PH⁺ formation from gas-phase PHCl (e⁻ + PHCl → PH⁺ + Cl + 2e⁻) by CCSD(T)//ωB97X-D3(BJ) (remark: not checked against measurements) → 0 K thermochemical threshold energy 13.36 eV